Relaxed structures from a DFT study of Ti(NMe2)4 adsorbed on bare Cu2O(111)

They can include metastable forms and reference structures, such as a clean host or a free molecule. Learned potentials proposed many of the starting structures, and made any amorphous part.

A slab (C8Cu64H24N4O32Ti), relaxed in r2SCAN+rVV10 with the first 48 atoms held:
133
Lattice="11.9648 0 0 -5.9824 10.3618 0 0 0 33" pbc="T T F"
O 3.5 1.739 5
O 9.482 1.739 5
O 0.509 6.92 5
O 6.491 6.92 5
Cu -1.04 2.603 5.627
Cu 4.942 2.603 5.627
Cu -4.031 7.784 5.627
Cu 1.951 7.784 5.627
Cu 3.378 0.077 5.687
Cu 9.361 0.077 5.687
Cu 2.124 2.662 5.716
Cu 8.107 2.662 5.716
Cu 0.387 5.258 5.687
Cu 6.369 5.258 5.687
Cu -0.867 7.843 5.716
Cu 5.116 7.843 5.716
O 0.505 3.472 6.111
O 6.487 3.472 6.111
O -2.486 8.653 6.111
O 3.496 8.653 6.111
Cu -2.011 4.684 6.224
Cu 3.971 4.684 6.224
Cu -5.002 9.865 6.224
Cu 0.98 9.865 6.224
O -0.15 0.395 7.472
O 5.833 0.395 7.472
O -3.141 5.576 7.472
O 2.841 5.576 7.472
Cu 0.05 3.676 7.914
Cu 6.032 3.676 7.914
Cu -2.941 8.857 7.914
Cu 3.041 8.857 7.914
Cu 1.334 1.229 8.211
Cu 4.325 1.218 8.158
Cu 7.316 1.229 8.211
Cu 10.307 1.218 8.158
Cu -1.658 6.41 8.211
Cu 1.334 6.399 8.158
Cu 4.325 6.41 8.211
Cu 7.316 6.399 8.158
Cu 2.772 3.872 8.253
Cu 8.754 3.872 8.253
Cu -0.219 9.053 8.253
Cu 5.763 9.053 8.253
O 2.842 2.11 8.836
O 8.824 2.11 8.836
O -0.149 7.291 8.836
O 5.833 7.291 8.836
O 5.701 3.823 9.743
O -0.308 4.017 9.714
O -3.291 8.977 9.744
O 2.842 8.907 9.762
Cu -1.713 9.816 10.277
Cu 4.276 9.946 10.325
Cu 5.797 2.072 10.364
Cu -0.295 2.308 10.431
Cu 1.357 9.784 10.432
Cu -4.742 9.959 10.357
Cu 4.21 4.641 10.513
Cu 7.192 4.645 10.513
Cu -1.813 4.794 10.481
Cu 1.207 4.769 10.492
Cu 2.797 7.213 10.527
Cu -3.304 7.282 10.507
Cu 2.626 2.062 10.65
Cu -0.226 7.442 10.645
Cu 8.773 2 10.659
Cu 5.766 7.073 10.661
O 5.809 0.308 10.939
O -0.234 0.551 10.965
O 8.644 5.574 11.236
O 2.732 5.505 11.26
Cu 4.776 0.435 12.52
O 8.794 1.894 12.487
O 2.352 2.051 12.47
O 5.748 6.859 12.499
O -0.341 7.604 12.461
Cu 5.592 9.871 12.532
Cu -0.351 5.734 12.582
Cu 7.114 2.639 12.746
Cu -1.758 3.072 12.715
Cu 0.877 3.154 12.664
Cu 8.985 0.095 12.848
Cu 4.037 2.727 12.837
Cu 5.673 5.053 12.828
Cu 1.374 8.218 12.782
Cu -1.986 8.405 12.782
Cu 7.128 7.994 12.938
Cu 2.385 0.278 12.951
Cu 4.299 7.887 12.96
Cu 2.25 5.331 13.058
Cu -2.978 5.456 13.063
O 5.606 3.359 13.442
O -0.456 4.114 13.561
O 2.893 8.809 13.574
O -3.496 8.979 13.623
H -0.994 7.98 14.784
H 2.017 2.952 14.923
H 9.148 3.095 14.899
N 1.855 5.079 14.921
N -2.627 5.224 14.926
H -0.055 2.078 15.06
H 7.616 3.961 15.096
H 3.547 3.796 15.2
Ti -0.385 4.977 15.315
H 3.641 6.155 15.346
H 2.172 7.139 15.34
C 2.467 3.824 15.402
C 8.682 3.97 15.36
H -2.972 7.281 15.351
C 2.574 6.165 15.613
H 7.583 6.243 15.557
C -3.291 6.299 15.687
H 0.377 8.565 15.737
C -0.56 7.988 15.786
C -0.337 2.146 16.112
H 10.692 1.585 16.246
N -0.324 6.645 16.259
H 8.754 3.859 16.45
H -1.252 8.531 16.445
N -0.503 3.527 16.526
H 2.326 3.724 16.488
H 0.441 1.645 16.704
H 2.519 6.042 16.701
H -3.081 6.205 16.762
C 0.176 6.679 17.62
H 0.99 7.409 17.717
C -0.965 3.608 17.898
H 0.568 5.711 17.935
H 10.162 2.917 18.058
H -1.313 4.61 18.144
H -0.617 6.975 18.324
H -0.172 3.331 18.607

A slab (C8Cu64H24N4O32Ti), relaxed in r2SCAN+rVV10 with the first 48 atoms held:
133
Lattice="11.9648 0 0 -5.9824 10.3618 0 0 0 33" pbc="T T F"
O 3.5 1.739 5
O 9.482 1.739 5
O 0.509 6.92 5
O 6.491 6.92 5
Cu -1.04 2.603 5.627
Cu 4.942 2.603 5.627
Cu -4.031 7.784 5.627
Cu 1.951 7.784 5.627
Cu 3.378 0.077 5.687
Cu 9.361 0.077 5.687
Cu 2.124 2.662 5.716
Cu 8.107 2.662 5.716
Cu 0.387 5.258 5.687
Cu 6.369 5.258 5.687
Cu -0.867 7.843 5.716
Cu 5.116 7.843 5.716
O 0.505 3.472 6.111
O 6.487 3.472 6.111
O -2.486 8.653 6.111
O 3.496 8.653 6.111
Cu -2.011 4.684 6.224
Cu 3.971 4.684 6.224
Cu -5.002 9.865 6.224
Cu 0.98 9.865 6.224
O -0.15 0.395 7.472
O 5.833 0.395 7.472
O -3.141 5.576 7.472
O 2.841 5.576 7.472
Cu 0.05 3.676 7.914
Cu 6.032 3.676 7.914
Cu -2.941 8.857 7.914
Cu 3.041 8.857 7.914
Cu 1.334 1.229 8.211
Cu 4.325 1.218 8.158
Cu 7.316 1.229 8.211
Cu 10.307 1.218 8.158
Cu -1.658 6.41 8.211
Cu 1.334 6.399 8.158
Cu 4.325 6.41 8.211
Cu 7.316 6.399 8.158
Cu 2.772 3.872 8.253
Cu 8.754 3.872 8.253
Cu -0.219 9.053 8.253
Cu 5.763 9.053 8.253
O 2.842 2.11 8.836
O 8.824 2.11 8.836
O -0.149 7.291 8.836
O 5.833 7.291 8.836
O 2.699 8.844 9.745
O -3.245 9.16 9.723
O -0.167 3.813 9.762
O 5.79 3.858 9.755
Cu -1.669 4.756 10.318
Cu -0.266 2.073 10.398
Cu 5.82 2.123 10.408
Cu 7.278 4.784 10.364
Cu -3.189 7.444 10.426
Cu -4.821 9.9 10.361
Cu -1.712 9.939 10.416
Cu 1.327 4.628 10.522
Cu 4.329 4.696 10.53
Cu 2.771 7.147 10.503
Cu 4.163 9.734 10.451
Cu 1.268 9.782 10.452
Cu -0.31 7.163 10.647
Cu 8.845 1.955 10.659
Cu 2.977 2.227 10.661
Cu 5.886 7.297 10.664
O -3.171 5.678 10.948
O 11.589 0.343 11.055
O 5.802 0.389 11.071
O 2.814 5.455 11.282
O 8.903 1.771 12.494
O 3.144 2.373 12.498
Cu 9.042 4.701 12.544
O -0.455 7.029 12.471
O 6.004 7.364 12.492
Cu 0.658 0.612 12.625
Cu 1.172 7.909 12.64
Cu 4.292 8.025 12.745
Cu -1.83 8.215 12.748
Cu -0.395 5.205 12.801
Cu -4.498 8.484 12.762
Cu 2.698 10.344 12.806
Cu 3.057 0.6 12.95
Cu 6.019 0.661 12.916
Cu -1.549 2.718 12.946
Cu 1.44 2.96 12.898
Cu 4.788 3.074 12.935
Cu 6.173 5.552 12.852
Cu 7.51 2.856 13.009
Cu 2.746 5.843 13.1
O 2.67 8.632 13.443
O -3.053 9.28 13.539
O -0.109 3.583 13.578
O 6.218 3.924 13.645
H 11.771 0.131 14.412
H 0.115 9.114 14.476
H 6.303 0.598 14.586
H 6.748 8.306 14.915
N 2.66 6.235 14.975
H 10.197 0.564 15.12
H 0.592 6.722 15.116
H 0.931 4.992 15.177
C 0.393 9.926 15.155
H 4.592 5.401 15.269
C 5.115 10.333 15.301
H 3.268 4.261 15.474
C 1.301 5.974 15.494
Ti 3.003 8.311 15.505
N 4.817 8.937 15.464
C 3.576 5.3 15.656
C 6.009 8.163 15.721
N 1.664 9.761 15.731
H 5.791 7.095 15.778
H -0.42 10.056 15.886
H 11.635 0.391 16.162
H 8.009 1.421 16.214
H 1.296 6.008 16.587
C 7.924 0.438 16.705
H 3.576 5.469 16.74
H 6.497 8.472 16.656
H 8.86 0.236 17.227
N 2.863 7.915 17.418
H 7.124 0.515 17.456
H 0.779 8.199 17.531
H 4.897 7.507 17.795
C 1.626 7.954 18.17
C 3.953 7.616 18.321
H 1.418 6.989 18.659
H 3.771 6.682 18.876
H 1.68 8.705 18.974
H 4.073 8.411 19.074

A slab (C8Cu64H24N4O32Ti), relaxed in r2SCAN+rVV10 with the first 48 atoms held:
133
Lattice="11.9648 0 0 -5.9824 10.3618 0 0 0 33" pbc="T T F"
O 3.5 1.739 5
O 9.482 1.739 5
O 0.509 6.92 5
O 6.491 6.92 5
Cu -1.04 2.603 5.627
Cu 4.942 2.603 5.627
Cu -4.031 7.784 5.627
Cu 1.951 7.784 5.627
Cu 3.378 0.077 5.687
Cu 9.361 0.077 5.687
Cu 2.124 2.662 5.716
Cu 8.107 2.662 5.716
Cu 0.387 5.258 5.687
Cu 6.369 5.258 5.687
Cu -0.867 7.843 5.716
Cu 5.116 7.843 5.716
O 0.505 3.472 6.111
O 6.487 3.472 6.111
O -2.486 8.653 6.111
O 3.496 8.653 6.111
Cu -2.011 4.684 6.224
Cu 3.971 4.684 6.224
Cu -5.002 9.865 6.224
Cu 0.98 9.865 6.224
O -0.15 0.395 7.472
O 5.833 0.395 7.472
O -3.141 5.576 7.472
O 2.841 5.576 7.472
Cu 0.05 3.676 7.914
Cu 6.032 3.676 7.914
Cu -2.941 8.857 7.914
Cu 3.041 8.857 7.914
Cu 1.334 1.229 8.211
Cu 4.325 1.218 8.158
Cu 7.316 1.229 8.211
Cu 10.307 1.218 8.158
Cu -1.658 6.41 8.211
Cu 1.334 6.399 8.158
Cu 4.325 6.41 8.211
Cu 7.316 6.399 8.158
Cu 2.772 3.872 8.253
Cu 8.754 3.872 8.253
Cu -0.219 9.053 8.253
Cu 5.763 9.053 8.253
O 2.842 2.11 8.836
O 8.824 2.11 8.836
O -0.149 7.291 8.836
O 5.833 7.291 8.836
O -0.299 3.981 9.719
O -3.284 8.979 9.743
O 2.698 9.015 9.744
O 5.853 3.706 9.764
Cu 1.306 4.707 10.311
Cu 4.221 9.95 10.274
Cu -0.279 2.264 10.422
Cu 4.372 4.578 10.446
Cu 2.808 7.265 10.35
Cu -4.737 9.952 10.376
Cu 5.779 2.001 10.495
Cu 7.282 4.628 10.519
Cu -1.787 4.778 10.501
Cu -3.305 7.287 10.535
Cu -1.812 9.85 10.492
Cu 1.21 9.834 10.498
Cu 8.867 1.985 10.648
Cu 2.69 2.174 10.655
Cu 5.668 7.155 10.65
Cu -0.371 7.395 10.66
O -0.265 0.501 10.957
O 2.873 5.509 10.953
O 5.69 0.295 11.22
O 8.688 5.575 11.282
O 8.938 1.859 12.469
O 2.57 2.299 12.479
Cu 1.9 5.898 12.52
O 5.487 6.996 12.475
O -0.6 7.56 12.492
Cu 5.279 9.917 12.539
Cu 7.301 2.755 12.585
Cu 2.396 0.466 12.739
Cu 4.299 2.939 12.695
Cu -1.634 3.071 12.71
Cu 5.712 5.173 12.696
Cu 1.107 3.367 12.823
Cu 6.908 8.127 12.837
Cu -2.208 8.387 12.823
Cu 8.82 0.063 12.882
Cu 5.641 0.67 13.044
Cu -0.461 5.788 12.951
Cu 3.975 7.912 12.978
Cu 1.075 8.169 12.958
Cu 8.322 5.184 13.075
O -3.717 9.161 13.437
O -0.382 4.099 13.533
O 5.862 3.52 13.551
O 2.59 8.817 13.682
H 9.6 2.215 14.774
N 5.574 1.052 14.92
H 3.638 1.948 14.905
N 7.879 4.918 14.922
H 6.084 6.079 14.91
H 3.917 4.194 15.07
H 7.565 7.028 15.133
H 3.625 0.199 15.154
Ti 6.581 3.034 15.301
H -2.103 4.266 15.345
H -0.34 9.32 15.291
H 1.234 10.133 15.348
C 4.173 1.123 15.382
C 7.074 6.074 15.374
H -2.38 5.985 15.61
C 0.179 10.242 15.595
H 9.448 0.699 15.677
C -2.834 4.988 15.7
C 9.368 1.795 15.754
C 4.109 4.379 16.129
N 8.051 2.189 16.192
H 4.077 5.466 16.291
H 4.14 1.281 16.469
H 10.141 2.135 16.457
N 5.393 3.837 16.54
H 6.937 6.043 16.463
H 3.287 3.931 16.703
H 0.069 10.319 16.684
H 8.939 4.807 16.767
C 7.81 1.701 17.538
H 8.064 0.637 17.618
H 6.764 1.807 17.83
C 5.672 4.164 17.924
H 5.48 5.229 18.109
H 6.712 3.968 18.178
H 8.427 2.245 18.269
H 5.031 3.592 18.61

A slab (C8Cu64H24N4O32Ti), relaxed in r2SCAN+rVV10 with the first 48 atoms held:
133
Lattice="11.9648 0 0 -5.9824 10.3618 0 0 0 33" pbc="T T F"
O 3.5 1.739 5
O 9.482 1.739 5
O 0.509 6.92 5
O 6.491 6.92 5
Cu -1.04 2.603 5.627
Cu 4.942 2.603 5.627
Cu -4.031 7.784 5.627
Cu 1.951 7.784 5.627
Cu 3.378 0.077 5.687
Cu 9.361 0.077 5.687
Cu 2.124 2.662 5.716
Cu 8.107 2.662 5.716
Cu 0.387 5.258 5.687
Cu 6.369 5.258 5.687
Cu -0.867 7.843 5.716
Cu 5.116 7.843 5.716
O 0.505 3.472 6.111
O 6.487 3.472 6.111
O -2.486 8.653 6.111
O 3.496 8.653 6.111
Cu -2.011 4.684 6.224
Cu 3.971 4.684 6.224
Cu -5.002 9.865 6.224
Cu 0.98 9.865 6.224
O -0.15 0.395 7.472
O 5.833 0.395 7.472
O -3.141 5.576 7.472
O 2.841 5.576 7.472
Cu 0.05 3.676 7.914
Cu 6.032 3.676 7.914
Cu -2.941 8.857 7.914
Cu 3.041 8.857 7.914
Cu 1.334 1.229 8.211
Cu 4.325 1.218 8.158
Cu 7.316 1.229 8.211
Cu 10.307 1.218 8.158
Cu -1.658 6.41 8.211
Cu 1.334 6.399 8.158
Cu 4.325 6.41 8.211
Cu 7.316 6.399 8.158
Cu 2.772 3.872 8.253
Cu 8.754 3.872 8.253
Cu -0.219 9.053 8.253
Cu 5.763 9.053 8.253
O 2.842 2.11 8.836
O 8.824 2.11 8.836
O -0.149 7.291 8.836
O 5.833 7.291 8.836
O -0.356 3.962 9.715
O -3.29 8.948 9.748
O 5.744 3.794 9.753
O 2.868 8.966 9.756
Cu -1.731 9.804 10.303
Cu 4.316 9.97 10.348
Cu 5.805 2.048 10.372
Cu -0.298 2.263 10.449
Cu 4.236 4.65 10.404
Cu 1.169 4.742 10.428
Cu 2.805 7.245 10.438
Cu 1.363 9.798 10.436
Cu -4.725 9.934 10.384
Cu 7.214 4.625 10.528
Cu -1.846 4.764 10.488
Cu -3.306 7.256 10.529
Cu 8.736 1.998 10.659
Cu 2.644 2.074 10.655
Cu 5.794 7.045 10.655
Cu -0.234 7.43 10.651
O 5.796 0.29 10.946
O -0.19 0.526 11.042
O 2.73 5.508 11.069
O 8.632 5.555 11.286
O 8.697 1.841 12.485
O 2.397 2.083 12.485
O 5.784 6.782 12.488
O -0.34 7.596 12.475
Cu 4.843 0.489 12.559
Cu -0.382 5.744 12.627
Cu 5.532 9.818 12.589
Cu 8.933 0.014 12.75
Cu 10.131 2.988 12.742
Cu 7.044 2.596 12.849
Cu 0.969 3.187 12.788
Cu 1.372 8.202 12.758
Cu -1.959 8.433 12.809
Cu 2.442 0.301 12.947
Cu 5.573 5.009 12.932
Cu 2.89 5.13 12.902
Cu 4.301 7.762 12.936
Cu 7.146 7.958 12.906
Cu 4.03 2.755 13.007
Cu -2.949 5.412 13.102
O -0.488 4.085 13.43
O 2.918 8.726 13.526
O 5.599 3.347 13.645
O -3.508 8.987 13.591
H 11.512 0.421 14.396
H 1.215 6.017 14.465
H 2.707 4.909 14.575
H 9.145 0.689 14.901
N -2.551 5.282 14.974
H 0.714 1.57 15.093
C 1.779 5.367 15.143
H -1.076 6.811 15.105
H -2.736 7.402 15.19
C -0.251 1.09 15.279
H 7.715 4.043 15.281
N 10.657 2.05 15.436
Ti -0.932 3.933 15.493
H 7.408 5.764 15.484
C -2.075 6.582 15.494
C 9.389 1.409 15.699
H 8.574 2.133 15.745
N 0.995 4.35 15.717
C 8.147 4.971 15.663
H 2.298 6.003 15.876
H -0.156 0.42 16.145
H 2.558 3.013 16.188
H 9.411 0.842 16.641
H -2.031 6.563 16.587
C 1.755 3.581 16.685
H 8.298 4.888 16.746
H 1.109 2.873 17.205
N -1.2 4.237 17.408
H 2.229 4.228 17.436
H 0.119 5.874 17.544
H 9.356 2.708 17.764
C -0.532 5.269 18.174
C 9.942 3.45 18.3
H -1.253 5.941 18.665
H 9.239 4.083 18.865
H -1.407 2.922 19.046
H 0.08 4.828 18.977

The free adsorbate (C8H24N4Ti), relaxed in r2SCAN+rVV10:
37
C8H24N4Ti
Ti 0.014 0.002 -0.005
C -1.297 -0.76 -2.625
N -0.881 -1.104 -1.287
C -1.147 -2.49 -0.97
H -0.784 -1.376 -3.38
H -2.377 -0.913 -2.764
H -1.073 0.286 -2.839
H -2.223 -2.717 -1.02
H -0.803 -2.729 0.04
H -0.639 -3.172 -1.669
C -0.921 1.69 2.148
N -1.265 0.571 1.298
C -2.605 0.093 1.533
H -0.961 1.416 3.213
H 0.091 2.043 1.933
H -1.609 2.538 2.005
H -2.833 -0.743 0.87
H -3.354 0.881 1.356
H -2.736 -0.247 2.571
C 2.279 -1.745 0.037
N 1.376 -0.997 0.885
C 1.623 -1.216 2.288
H 3.326 -1.448 0.196
H 2.045 -1.577 -1.02
H 2.212 -2.827 0.224
H 0.918 -0.643 2.891
H 1.517 -2.278 2.558
H 2.642 -0.913 2.571
C -0.105 2.58 -1.299
N 0.787 1.525 -0.87
C 2.173 1.846 -1.106
H -1.144 2.322 -1.076
H 0.119 3.532 -0.794
H -0.03 2.76 -2.382
H 2.472 2.764 -0.577
H 2.818 1.036 -0.76
H 2.374 2.011 -2.175
